{"compound": "cubic Y2O3", "space_group": "#206", "system": "scandium-for-yttrium substitution (ScY), charge +1, spin 1/2, on the Y site with 6 O at a mean 2.28 Å, about C1 symmetry, nucleus: Sc with 6 O at 2.07 to 2.29 Å, part of the defect, 2.29 Å from the atom with the most spin", "method": "HSE06", "remark": "not checked against measurements", "scandium-45 quadrupole coupling constant (QCC) [MHz]": -23.2, "EFG asymmetry (V_xx − V_yy)/V_zz": 0.15}
{"compound": "w-AlN", "system": "scandium–nitrogen defect pair (Sc_{Al}–N_{i}), charge +2, spin 1/2, about Cs symmetry, nucleus: Sc with 6 N at 2.00 to 2.34 Å, part of the defect, 2.33 Å from the atom with the most spin", "method": "PBEsol on HSE06 geometries", "remark": "not checked against measurements", "scandium-45 quadrupole coupling constant (QCC) [MHz]": -45.4}
{"compound": "rock salt MgO", "system": "scandium–titanium defect pair (ScMg–TiMg), charge 0, spin 3/2, about C2v symmetry, nucleus: Sc with 6 O at 2.12 to 2.22 Å, part of the defect, 2.71 Å from the atom with the most spin", "method": "r2SCAN on HSE06 geometries", "remark": "not checked against measurements", "scandium-45 quadrupole coupling constant (QCC) [MHz]": -0.10}
{"compound": "baddeleyite-type HfO2", "system": "carbon–scandium defect pair (CO–ScHf), charge +2, spin 1/2, on the O site with 3 Hf at a mean 2.08 Å, about C1 symmetry, nucleus: Sc with 6 O at 2.04 to 2.24 Å and 1 C at 2.65 Å, part of the defect, 2.65 Å from the atom with the most spin", "method": "r2SCAN on HSE06 geometries", "remark": "not checked against measurements; the sign means little, as η is near 1", "scandium-45 quadrupole coupling constant (QCC) [MHz]": -20.4}
{"compound": "monoclinic ZrO2", "system": "scandium–titanium defect pair (ScZr–TiZr), charge 0, spin 1/2, about C1 symmetry, nucleus: Sc with 7 O at 2.12 to 2.34 Å, part of the defect, 2.19 Å from the atom with the most spin", "method": "DD-PBE0 on HSE06 geometries", "remark": "not checked against measurements; a lower, rearranged state exists", "scandium-45 quadrupole coupling constant (QCC) [MHz]": 15.9}
{"compound": "HfZrO4", "space_group": "Pc", "system": "Sc on Hf's site next to Y on Zr's site, polar orthorhombic phase, Hf and Zr in alternate (001) planes, charge -1, spin 1/2, about C1 symmetry, nucleus: Sc with 7 O at 2.11 to 2.33 Å, part of the defect, 2.12 Å from the atom with the most spin", "method": "PBEsol on HSE06 geometries", "remark": "not checked against measurements; this charge is never the stable one", "scandium-45 quadrupole coupling constant (QCC) [MHz]": -13.6}